Relaxed structures from a DFT study of ZnEt2 adsorbed on GaN(0001), with three F for every four top Ga atoms

They can include metastable forms and reference structures, such as a clean host or a free molecule. Learned potentials proposed many of the starting structures, and made any amorphous part.

A slab (C4F9Ga48H19N48Zn), relaxed in r2SCAN+rVV10 with the first 57 atoms held:
129
Lattice="11.0056 0 0 -5.5028 9.5311 0 0 0 35" pbc="T T F"
H 1.827 0.012 5
H -0.903 1.589 5
H 1.827 3.165 5
H 7.33 3.189 5
H 4.599 4.766 5
H 7.33 6.342 5
H 1.827 6.366 5
H -0.903 7.943 5
H 1.827 9.519 5
N 7.339 0.003 6.02
N 4.586 1.589 5.953
N 10.085 1.589 6.02
N 1.836 3.18 6.02
N 7.339 3.174 6.02
N -0.917 4.766 5.953
N 4.582 4.766 6.02
N -3.667 6.357 6.02
N 1.836 6.351 6.02
N -0.921 7.943 6.02
N 4.586 7.943 5.953
N -3.667 9.528 6.02
Ga 3.708 0.068 6.603
Ga 0.917 1.589 6.64
Ga 6.341 1.589 6.603
Ga 3.708 3.109 6.603
Ga -1.795 3.245 6.603
Ga 0.839 4.766 6.603
Ga 6.42 4.766 6.64
Ga -1.795 6.286 6.603
Ga 3.708 6.422 6.603
Ga 0.917 7.943 6.64
Ga 6.341 7.943 6.603
Ga 3.708 9.463 6.603
N 3.668 0 8.559
N 9.171 0 8.559
N 0.917 1.589 8.559
N 6.42 1.589 8.559
N -1.834 3.177 8.559
N 3.668 3.177 8.559
N 0.917 4.766 8.559
N 6.42 4.766 8.559
N -1.834 6.354 8.559
N 3.668 6.354 8.559
N -4.586 7.943 8.559
N 0.917 7.943 8.559
Ga 1.834 0 9.197
Ga 7.337 0 9.197
Ga -0.917 1.589 9.197
Ga 4.586 1.589 9.197
Ga 1.834 3.177 9.197
Ga 7.337 3.177 9.197
Ga -0.917 4.766 9.197
Ga 4.586 4.766 9.197
Ga -3.668 6.354 9.197
Ga 1.834 6.354 9.197
Ga -0.917 7.943 9.197
Ga 4.586 7.943 9.197
N 1.817 0.003 11.133
N 4.596 1.583 11.138
N 10.084 1.583 11.136
N 1.846 3.175 11.138
N 7.332 3.189 11.149
N -0.901 4.74 11.122
N 7.33 6.359 11.128
N 4.581 7.936 11.141
N -0.912 7.955 11.13
N 4.59 4.767 11.153
N 1.822 6.373 11.156
N 1.834 9.522 11.157
Ga -1.819 6.339 11.697
Ga 3.65 0.009 11.768
Ga 0.909 1.598 11.788
Ga 6.429 1.588 11.8
Ga 3.682 3.164 11.795
Ga 9.171 3.168 11.792
Ga 0.929 4.763 11.789
Ga 6.424 4.782 11.808
Ga 3.661 6.356 11.803
Ga 6.407 7.946 11.782
Ga 0.899 7.954 11.835
Ga 3.677 9.524 11.8
N -1.791 6.311 13.591
N 3.616 0.015 13.7
N 0.907 1.608 13.714
N 6.445 1.599 13.744
N 3.706 3.147 13.739
N 9.172 3.17 13.739
N 0.939 4.758 13.73
N 3.648 6.349 13.746
N 6.404 7.939 13.741
N 3.684 9.512 13.745
N 6.449 4.833 13.778
N 0.843 7.97 13.834
Ga -0.899 4.765 14.317
Ga -3.559 6.432 14.275
Ga -1.048 7.936 14.327
Ga 1.807 0.015 14.361
Ga 7.335 0.015 14.398
Ga -0.903 1.618 14.4
Ga 4.606 1.556 14.381
Ga 1.869 3.175 14.362
Ga 7.335 3.206 14.376
Ga 4.586 4.752 14.371
Ga 1.804 6.35 14.399
Ga 4.58 7.892 14.426
F -2.411 7.628 15.656
F 4.796 0.948 16.038
F 1.228 0.106 16.092
F 1.838 3.083 16.124
F 7.243 3.294 16.139
F 4.485 4.659 16.127
F -1.059 5.026 16.06
F 1.82 6.46 16.16
F 2.347 9.524 16.158
H -0.241 2.83 16.282
H 6.354 6.208 16.276
Zn 10.028 0.05 16.395
H 3.862 6.785 16.423
C -0.978 2.07 16.549
H 9.031 2.505 16.582
C 4.643 7.537 16.577
C 5.96 6.912 17.026
H -4.272 7.64 17.251
H 4.153 7.995 17.473
H 5.788 6.262 17.885
C -0.541 1.681 18.003
H 0.507 1.386 18.051
H 9.833 0.921 18.493
H -0.669 2.576 18.614

A slab (C4F9Ga48H19N48Zn), relaxed in r2SCAN+rVV10 with the first 57 atoms held:
129
Lattice="11.0056 0 0 -5.5028 9.5311 0 0 0 35" pbc="T T F"
H 1.827 0.012 5
H -0.903 1.589 5
H 1.827 3.165 5
H 7.33 3.189 5
H 4.599 4.766 5
H 7.33 6.342 5
H 1.827 6.366 5
H -0.903 7.943 5
H 1.827 9.519 5
N 7.339 0.003 6.02
N 4.586 1.589 5.953
N 10.085 1.589 6.02
N 1.836 3.18 6.02
N 7.339 3.174 6.02
N -0.917 4.766 5.953
N 4.582 4.766 6.02
N -3.667 6.357 6.02
N 1.836 6.351 6.02
N -0.921 7.943 6.02
N 4.586 7.943 5.953
N -3.667 9.528 6.02
Ga 3.708 0.068 6.603
Ga 0.917 1.589 6.64
Ga 6.341 1.589 6.603
Ga 3.708 3.109 6.603
Ga -1.795 3.245 6.603
Ga 0.839 4.766 6.603
Ga 6.42 4.766 6.64
Ga -1.795 6.286 6.603
Ga 3.708 6.422 6.603
Ga 0.917 7.943 6.64
Ga 6.341 7.943 6.603
Ga 3.708 9.463 6.603
N 3.668 0 8.559
N 9.171 0 8.559
N 0.917 1.589 8.559
N 6.42 1.589 8.559
N -1.834 3.177 8.559
N 3.668 3.177 8.559
N 0.917 4.766 8.559
N 6.42 4.766 8.559
N -1.834 6.354 8.559
N 3.668 6.354 8.559
N -4.586 7.943 8.559
N 0.917 7.943 8.559
Ga 1.834 0 9.197
Ga 7.337 0 9.197
Ga -0.917 1.589 9.197
Ga 4.586 1.589 9.197
Ga 1.834 3.177 9.197
Ga 7.337 3.177 9.197
Ga -0.917 4.766 9.197
Ga 4.586 4.766 9.197
Ga -3.668 6.354 9.197
Ga 1.834 6.354 9.197
Ga -0.917 7.943 9.197
Ga 4.586 7.943 9.197
N 1.829 0.012 11.149
N 4.602 1.563 11.122
N 1.827 3.182 11.128
N -0.922 4.76 11.141
N 4.591 4.778 11.13
N 1.817 6.357 11.133
N -0.922 7.938 11.136
N 4.596 7.938 11.138
N 1.846 9.53 11.138
N -0.913 1.591 11.153
N 7.325 3.196 11.156
N 7.337 6.345 11.157
Ga 3.683 3.162 11.696
Ga 0.921 1.605 11.808
Ga 6.433 1.586 11.789
Ga 9.164 3.179 11.803
Ga 0.904 4.769 11.782
Ga 6.402 4.777 11.836
Ga -1.826 6.347 11.8
Ga 3.65 6.363 11.768
Ga -4.576 7.943 11.8
Ga 0.909 7.952 11.787
Ga -1.835 9.523 11.792
Ga 3.682 9.518 11.795
N 3.712 3.135 13.59
N 6.442 1.581 13.73
N 9.151 3.172 13.746
N 0.901 4.763 13.741
N -1.819 6.336 13.745
N 3.617 6.369 13.699
N -4.56 7.954 13.745
N 0.908 7.962 13.713
N -1.833 9.525 13.739
N 3.707 9.501 13.74
N 0.947 1.657 13.778
N 6.346 4.793 13.835
Ga 4.605 1.589 14.316
Ga 1.944 3.256 14.274
Ga 4.455 4.759 14.328
Ga 1.833 0.029 14.377
Ga 10.09 1.576 14.371
Ga 7.307 3.173 14.399
Ga -0.924 4.717 14.427
Ga -3.671 6.37 14.4
Ga 1.807 6.37 14.359
Ga 4.607 7.91 14.381
Ga -0.903 7.973 14.4
Ga 1.869 9.529 14.362
F 3.092 4.448 15.657
F 4.798 7.297 16.036
F 1.742 0.118 16.14
F 9.987 1.483 16.127
F 4.447 1.85 16.059
F 1.236 6.46 16.092
F 1.835 9.436 16.124
F 7.322 3.282 16.161
F -3.156 6.346 16.159
H 0.85 3.033 16.273
H -0.265 9.203 16.26
H -1.642 3.61 16.422
Zn -0.971 6.406 16.398
C -0.974 8.426 16.549
C -0.862 4.362 16.579
H -1.979 8.84 16.604
C 0.456 3.736 17.025
H 1.231 4.463 17.25
H -1.354 4.817 17.475
H 0.286 3.084 17.883
H 0.579 7.797 17.996
C -0.478 8.056 17.988
H -1.062 7.273 18.501
H -0.617 8.947 18.602

A slab (C4F9Ga48H19N48Zn), relaxed in r2SCAN+rVV10 with the first 57 atoms held:
129
Lattice="11.0056 0 0 -5.5028 9.5311 0 0 0 35" pbc="T T F"
H 1.827 0.012 5
H -0.903 1.589 5
H 1.827 3.165 5
H 7.33 3.189 5
H 4.599 4.766 5
H 7.33 6.342 5
H 1.827 6.366 5
H -0.903 7.943 5
H 1.827 9.519 5
N 7.339 0.003 6.02
N 4.586 1.589 5.953
N 10.085 1.589 6.02
N 1.836 3.18 6.02
N 7.339 3.174 6.02
N -0.917 4.766 5.953
N 4.582 4.766 6.02
N -3.667 6.357 6.02
N 1.836 6.351 6.02
N -0.921 7.943 6.02
N 4.586 7.943 5.953
N -3.667 9.528 6.02
Ga 3.708 0.068 6.603
Ga 0.917 1.589 6.64
Ga 6.341 1.589 6.603
Ga 3.708 3.109 6.603
Ga -1.795 3.245 6.603
Ga 0.839 4.766 6.603
Ga 6.42 4.766 6.64
Ga -1.795 6.286 6.603
Ga 3.708 6.422 6.603
Ga 0.917 7.943 6.64
Ga 6.341 7.943 6.603
Ga 3.708 9.463 6.603
N 3.668 0 8.559
N 9.171 0 8.559
N 0.917 1.589 8.559
N 6.42 1.589 8.559
N -1.834 3.177 8.559
N 3.668 3.177 8.559
N 0.917 4.766 8.559
N 6.42 4.766 8.559
N -1.834 6.354 8.559
N 3.668 6.354 8.559
N -4.586 7.943 8.559
N 0.917 7.943 8.559
Ga 1.834 0 9.197
Ga 7.337 0 9.197
Ga -0.917 1.589 9.197
Ga 4.586 1.589 9.197
Ga 1.834 3.177 9.197
Ga 7.337 3.177 9.197
Ga -0.917 4.766 9.197
Ga 4.586 4.766 9.197
Ga -3.668 6.354 9.197
Ga 1.834 6.354 9.197
Ga -0.917 7.943 9.197
Ga 4.586 7.943 9.197
N 1.859 0.004 11.148
N 4.595 1.58 11.13
N 10.074 1.59 11.13
N 1.81 3.17 11.112
N -0.926 4.775 11.147
N 4.611 4.769 11.113
N 1.836 6.339 11.148
N 4.6 7.956 11.133
N 7.316 3.191 11.15
N 7.334 6.355 11.151
N -0.903 7.943 11.173
N 1.821 9.518 11.152
Ga 3.662 3.184 11.689
Ga 3.695 6.35 11.741
Ga 3.695 0.011 11.819
Ga 0.904 1.58 11.754
Ga 6.419 1.591 11.806
Ga 9.151 3.184 11.771
Ga 0.906 4.746 11.785
Ga -1.849 6.361 11.825
Ga -4.571 7.949 11.806
Ga 0.936 7.92 11.834
Ga 3.658 9.527 11.781
Ga 6.417 4.787 11.854
N 3.617 3.195 13.563
N 9.153 0 13.722
N 0.869 1.581 13.688
N 9.127 3.182 13.706
N 3.744 6.346 13.654
N -4.56 8 13.746
N 3.726 0.039 13.821
N 6.406 1.582 13.756
N 0.899 4.701 13.759
N 6.391 4.807 13.826
N -1.849 6.361 13.771
N 0.988 7.858 13.82
Ga 1.864 0.065 14.312
Ga 10.046 1.595 14.28
Ga 1.878 3.11 14.338
Ga -0.951 4.755 14.323
Ga 1.956 6.217 14.302
Ga 4.593 7.948 14.314
Ga 4.566 1.737 14.368
Ga 7.29 3.188 14.391
Ga 4.51 4.684 14.38
Ga -0.873 7.915 14.405
Ga 1.836 9.519 14.412
Ga -3.685 6.405 14.576
F 2.826 4.98 15.631
F 2.512 1.912 15.687
F 5.048 3.118 15.673
F -0.814 1.73 16.089
F -0.848 4.58 16.141
F 4.363 7.755 16.064
F 7.346 0.233 16.155
F 7.726 3.336 16.17
F -0.795 7.929 16.171
H -2.868 8.88 16.229
H -4.695 8.806 16.445
C -3.682 6.855 16.499
C -3.724 8.37 16.713
H -2.778 6.445 16.951
H 6.46 6.399 16.988
Zn -1.703 3.117 17.377
H -3.575 8.66 17.758
H 0.628 1.802 18.849
H 10.276 0.686 18.928
C -1.291 2.776 19.23
C -0.317 1.601 19.359
H -0.869 3.683 19.67
H 8.784 2.569 19.763
H -0.083 1.393 20.407

A slab (F9Ga48H9N48), relaxed in r2SCAN+rVV10 with the first 57 atoms held:
114
Lattice="11.0056 0 0 -5.5028 9.5311 0 0 0 28" pbc="T T F"
H 1.827 0.012 5
H -0.903 1.589 5
H 1.827 3.165 5
H 7.33 3.189 5
H 4.599 4.766 5
H 7.33 6.342 5
H 1.827 6.366 5
H -0.903 7.943 5
H 1.827 9.519 5
N 7.339 0.003 6.02
N 4.586 1.589 5.953
N 10.085 1.589 6.02
N 1.836 3.18 6.02
N 7.339 3.174 6.02
N -0.917 4.766 5.953
N 4.582 4.766 6.02
N -3.667 6.357 6.02
N 1.836 6.351 6.02
N -0.921 7.943 6.02
N 4.586 7.943 5.953
N -3.667 9.528 6.02
Ga 3.708 0.068 6.603
Ga 0.917 1.589 6.64
Ga 6.341 1.589 6.603
Ga 3.708 3.109 6.603
Ga -1.795 3.245 6.603
Ga 0.839 4.766 6.603
Ga 6.42 4.766 6.64
Ga -1.795 6.286 6.603
Ga 3.708 6.422 6.603
Ga 0.917 7.943 6.64
Ga 6.341 7.943 6.603
Ga 3.708 9.463 6.603
N 3.668 0 8.559
N 9.171 0 8.559
N 0.917 1.589 8.559
N 6.42 1.589 8.559
N -1.834 3.177 8.559
N 3.668 3.177 8.559
N 0.917 4.766 8.559
N 6.42 4.766 8.559
N -1.834 6.354 8.559
N 3.668 6.354 8.559
N -4.586 7.943 8.559
N 0.917 7.943 8.559
Ga 1.834 0 9.197
Ga 7.337 0 9.197
Ga -0.917 1.589 9.197
Ga 4.586 1.589 9.197
Ga 1.834 3.177 9.197
Ga 7.337 3.177 9.197
Ga -0.917 4.766 9.197
Ga 4.586 4.766 9.197
Ga -3.668 6.354 9.197
Ga 1.834 6.354 9.197
Ga -0.917 7.943 9.197
Ga 4.586 7.943 9.197
N 1.811 0.024 11.116
N -0.916 1.586 11.149
N 4.578 1.618 11.117
N 7.365 3.171 11.115
N 4.591 4.766 11.15
N -3.64 6.36 11.115
N -0.916 7.945 11.149
N 4.578 7.913 11.117
N 1.811 9.507 11.115
N 1.834 3.174 11.185
N -0.919 4.766 11.187
N 1.834 6.357 11.185
Ga 3.653 0.027 11.717
Ga 6.419 1.588 11.712
Ga 6.451 4.766 11.724
Ga -4.586 7.942 11.712
Ga 3.653 9.504 11.716
Ga 0.902 1.586 11.845
Ga 3.679 3.188 11.84
Ga 9.176 3.163 11.84
Ga 3.679 6.343 11.839
Ga -1.829 6.368 11.841
Ga 0.902 7.945 11.845
Ga 0.917 4.766 11.853
N 3.607 0.108 13.609
N 6.421 1.587 13.61
N 6.546 4.765 13.614
N -4.585 7.942 13.61
N 3.607 9.424 13.607
N 0.868 1.559 13.837
N 9.171 3.117 13.832
N 3.72 3.207 13.834
N 0.918 4.765 13.827
N 3.719 6.325 13.833
N -1.834 6.413 13.833
N 0.867 7.971 13.836
Ga 7.325 0.065 14.326
Ga 4.651 1.568 14.326
Ga 7.288 3.131 14.328
Ga 7.288 6.399 14.329
Ga 4.649 7.964 14.324
Ga -3.681 9.464 14.327
Ga 9.983 1.405 14.409
Ga 1.846 3.16 14.433
Ga -0.938 4.765 14.43
Ga 4.798 4.767 14.41
Ga 1.845 6.371 14.433
Ga -1.022 8.126 14.41
F 5.186 0.235 15.656
F 8.207 1.196 15.656
F 5.867 3.325 15.657
F 5.864 6.198 15.657
F -2.8 8.334 15.656
F 5.186 9.292 15.655
F 1.998 2.901 16.173
F -1.244 4.764 16.169
F 1.995 6.631 16.173
